Computed values

Calculations on an In atom (neighbours O at 2.07, 2.11, 2.30, 2.30 and 2.55 Å; H at 1.76 Å; nearest metal In at 3.03 Å; 1.76 Å from the defect) at an O vacancy holding one H (charge -1; as H on metal; the missing O was bonded to 2 In and 1 Ga; nearest metals In at 1.6 Å, Ga at 1.8 Å, In at 2.2 Å, In at 3.5 Å and In at 3.5 Å) in amorphous oxide of In and Ga in the atomic ratio 2:1 with LAK on r2SCAN geometries (remark: such values missed their lab check, which had only other elements; a learned potential made the glass; it may ionize in a larger cell; metals trap two of the electrons, and in HSE06 such forms are almost never as stable as charge +1) yield a quadrupole coupling C_Q of ¹¹⁵In of -434 MHz and a field-gradient asymmetry η of 0.68.
With optB88-vdW//rev-vdW-DF2, we obtain for the reaction HfCp(NH)Cl3* → Hf(HCl)CpNCl2* on Hf/N-terminated HfN(100) (remark: the same calculation in rev-vdW-DF2 missed its lab check; probably too high; no saddle, and the path may rise further) an energy of the proposed path's top above the adsorbed reactant of 3.11 eV.
Calculations on interstitial hydrogen in amorphous indium–gallium–tin–zinc oxide, In:Ga:Sn:Zn = 2:1:1:2 (sample #6 (145 atoms), Fermi level at the CBM, relative to ½H2) with DD-PBE0 (remark: a learned potential made the glass; not checked against measurements; includes a lasting rearrangement of the glass) yield a formation energy at the most stable site (charge -1, as a hydroxyl beside two trapped electrons) of -0.01 eV.
With hybrid DFT (HSE06), we obtain for the Ta-Ga pair (Ta_Zr–Ga_Zr) in monoclinic ZrO2 (charge +1, spin 1/2, about C1 symmetry, nucleus: Ga with 6 O at 1.91 to 2.15 Å, part of the defect, 2.15 Å from the atom with the most spin) (remark: a lower, rearranged state exists; the isotropic part lacks core polarization) a principal ⁶⁹Ga hyperfine value (smallest in size) of -42.1 MHz, a principal ⁶⁹Ga hyperfine value (middle in size) of -42.8 MHz and a principal ⁶⁹Ga hyperfine value (largest in size) of -44.6 MHz.
Calculations on the reaction Nb-O + NH3 → Nb-NH2 + H-O of one molecule with one Nb-O bond in vitreous Nb2O5 (before reaction, with the molecule by one 3.39 Å bond chosen for a low TS, which joins the attacked Nb (5 O neighbours) and the leaving O (2 Nb neighbours, at 113° and 134° to the bond)) with r2SCAN+rVV10 (remark: a learned potential made the glass; other bonds change too) yield a Bader charge of the attacked Nb of 2.76 e, a Bader charge of the leaving O of -1.08 e, a Bader charge of the molecule's N of -1.26 e and a Bader charge of the transferred H of 0.47 e.
With r2SCAN-D4//rev-vdW-DF2, we obtain for solid Re(C12H21N2)O3 (C12H21N2 has SMILES Cc1c(C(C)(C)C)n[n-]c1C(C)(C)C) (molecular crystal, space group P21/c, 4 formula units per primitive cell) (remark: the same calculation in rev-vdW-DF2 missed its lab check on differences between like compounds) a static sublimation energy (no vibrations) of 122.3 kJ/mol, a sublimation enthalpy at 298 K (estimated as the static energy minus 2RT) of 117.3 kJ/mol and a D4 dispersion part of the static sublimation energy of 67.6 kJ/mol.
Calculations on Ir at the Bi position in orthorhombic SrBi2Ta2O9 (Cmc21) (Δμi = 0 for all elements, relative to the elemental phases) with hybrid DFT (HSE06) (remark: an unsure finite-size correction; a hybrid suits this metal reservoir poorly; not checked against measurements) yield a formation energy with Fermi level at valence band top (charge +6) of -3.66 eV.
With HSE06 ΔSCF on r2SCAN geometries, we obtain for an O atom (of a hydroxyl; neighbours Ga at 1.96 Å (which has 5 O), In at 2.13 Å (6 O); H at 0.989 Å; 0.99 Å from the defect) at interstitial H (charge +1; as a hydroxyl; nearest metals Ga at 2.5 Å, Ga at 2.6 Å, In at 2.7 Å, Ga at 3.2 Å and Ga at 3.4 Å) in amorphous oxide of In and Ga in the atomic ratio 1:5 (remark: a learned potential made the glass; includes a lasting rearrangement of the glass; without the cell's charged background, about 0.2 eV higher per unit of positive charge) a core-level O 1s binding-energy shift (relative to its element's mean in the defect-free film) of 0.50 eV.
Calculations on the bond scission of adsorbed Mo(OH)Cl4 that gives MoCl4* and OH* on the Si-terminated (110) surface of Mo5Si3 with r2SCAN+rVV10//rev-vdW-DF2 (remark: this method puts whole depositions too far uphill; a bond is so stretched that an adsorbate may be little more than its pieces) yield a reaction energy (each species adsorbed separately) of -0.41 eV.
Calculations on Hg on Si's site in 4H-SiC (P63mc) (4H polytype, charge -1, spin 1/2, on the hexagonal site of Si, about C1 symmetry, nucleus: C with 4 Si at 1.88 to 1.89 Å, 2.87 Å from the atom with the most spin) with PBEsol on HSE06 geometries yield an isotropic ¹³C hyperfine coupling a of 9.96 MHz, an axial ¹³C hyperfine coupling b (A∥ = a + 2b) of 8.14 MHz and a net spin on the atom (in its Voronoi cell) of 0.072 electrons.
With PBEsol on r2SCAN geometries, we obtain for vacancy-assisted Bi migration in TiC (Fm-3m) (Ti-site substitutional–vacancy pair, vacancy also on the Ti site) (remark: not checked against measurements; a lower path may be missing; activation energies built on it missed their lab check) a migration barrier (in all three dimensions) of 6.00 eV and a top of the highest hop in which the guest moves (above the lowest guest-vacancy pair) of 6.00 eV.
With r2SCAN-D4/SMD//B3LYP-D4, we obtain for the cleavage of the Ti–O bond by aqueous HF2⁻ in the Ti(OH)F2-OTi(OH)3 cluster model of TiO2 (extra explicit waters: 3, etchant: 1 M, path: new group binds to the metal first) (remark: this method missed its lab check; includes the metal's uptake of water; the metal may hold too few waters; forms with a further bridge, which can be much lower, were left out) a Gibbs energy of the third intermediate relative to the separated reactants (with the bond whole and a new group other than water on the metal, 25 °C) of -62.5 kJ/mol, a Gibbs energy of the fourth transition state relative to the separated reactants (Ti-O breaks, 25 °C) of -36.4 kJ/mol and a Gibbs energy of the product complex relative to the separated reactants (25 °C) of -63.2 kJ/mol.
Calculations on N on O's site near the interface of Al2SiO5 on GaN(0001) (0.8 Å into the amorphous Al2SiO5 from interface 1, the Ga face, (0001), of GaN against Al2SiO5, at a site bonded to 2 Al + 1 Ga, Fermi level at the VBM of GaN, against N2 molecules and O2 molecules) with hybrid DFT (HSE06) (remark: one site in one model; not converged with the cell's size; not checked against measurements) yield a formation energy (charge +3) of 2.68 eV, a formation energy (charge +2) of 2.46 eV and a formation energy (charge +1) of 4.19 eV.
Calculations on a Ga atom (bonded to 4 O; 3.88 Å from the defect) at an O vacancy (charge 0; the missing O was bonded to 4 In; nearest metals In at 2.0 Å, In at 2.1 Å, In at 2.2 Å, In at 2.6 Å and Ga at 3.5 Å) in In-Ga-Zn oxide (amorphous, 3:1:2 metal atomic ratio) with LAK on r2SCAN geometries (remark: such values missed their lab check; a learned potential made the glass; includes a lasting rearrangement of the glass) yield a quadrupole coupling C_Q of ⁷¹Ga of 12.0 MHz.
With LAK on r2SCAN geometries, we obtain for crystalline InAlP2 (P-4m2) with 3.4×10²⁰ cm⁻³ of Be impurities at 3.12% Al-site occupancy (ordered alloy, neutral dopants in a periodic supercell, undoped r2SCAN lattice parameters, without SOC) (remark: not checked against measurements) a dopant scattering potential for holes (rms matrix element times cell volume, between states 0.48 Å⁻¹ apart and 0.17 eV from the band edge) of 110 eV Å³.
Calculations on Ti at the Ga position in GaAs (1 × 10^20 defects per cm^3, each with charge -1 and 2 unpaired electrons, no phonon scattering by free carriers) with PBEsol (partly with r2SCAN force constants) + T-matrix and Boltzmann transport (remark: the same calculation in r2SCAN missed its lab check on dopants that give free carriers; the defect's scattering is probably a little low; leaves out scattering by the defect's spin or reorientation; from a small supercell, whose images affect the defect strongly; the force constants are rough; sensitive to a small gap between the defect's levels) yield a mean phonon-defect scattering rate (0.5 THz) of 0.094 ns⁻¹, a mean phonon-defect scattering rate (1 THz) of 2.3 ns⁻¹, a mean phonon-defect scattering rate (1.5 THz) of 36 ns⁻¹, a mean phonon-defect scattering rate (2 THz) of 80 ns⁻¹, a mean phonon-defect scattering rate (3 THz) of 43 ns⁻¹ and a mean phonon-defect scattering rate (4 THz) of 3.9 ns⁻¹.